First-principles data

## HgGeN2 in Pna21
phonons at Γ and the response to a field (r²SCAN) results
static dielectric constant used in AMSET: 18.9
effective PO phonon energy ħω_PO: 44 meV